{"compound": "Hf5CN4", "space_group": "R-3m", "system": "uniaxially strained by +2% along [0001], zero transverse strain", "method": "SevenNet-l3i5 (machine-learned potential)", "elastic strain energy [meV/atom]": 5.709, "σ_uniaxial (tensile > 0) [GPa]": 7.638}